Calculated properties

Compound  System  Theory  Remark  Surface stress component parallel to the 6.69 Å lattice vector (positive = tensile) [N/m]  Surface stress component perpendicular to the 6.69 Å axis (positive in tension) [N/m]  Magnitude of the surface shear stress along the 6.69 Å cell edge [N/m]
free-standing (1̄11) slab of monoclinic (P21/c) HfO₂ with 5 cation layers  with 4 HF taken up on each face per 44 Å² cell  r2SCAN+rVV10  not checked against measurements  -0.36  -0.64  0.13